* interstitial O near the interface of amorphous Al2O3 on amorphous InGa3Zn2O8, 4.4 Å into the amorphous InGa3Zn2O8 from interface 1, bonded to 1 In + 2 O at charge +2, bonded to 1 Ga + 1 In + 1 Zn at charge -2: HSE06 hybrid DFT (remark: one site in one model; a metastable level; the glass itself may hold the carrier; the defect moves or rebonds away from this site; its depth differs with its charge; this method missed its lab check) transition level above valence band of amorphous InGa3Zn2O8 (0/-1) 2.06 eV, transition level below conduction band of amorphous InGa3Zn2O8 (0/-1) 0.80 eV, transition level above valence band of amorphous Al2O3 (0/-1) 1.83 eV, transition level below conduction band of amorphous Al2O3 (0/-1) 3.61 eV
* O vacancy with 2 neighboring O replaced by 2 N, near the a-HfO₂/a-InGa₃Zn₂O₈ interface, 0.2 Å into the amorphous HfO2 from interface 1: TASK (remark: one site in one model; one charge is only metastable; the glass itself may hold the carrier; a nearby site is lower; a lower state of another sort isn't counted; includes a wider rearrangement of the stack; the same calculation in HSE06 missed its lab check) transition level above valence band of amorphous InGa3Zn2O8 (+6/+5) -0.10 eV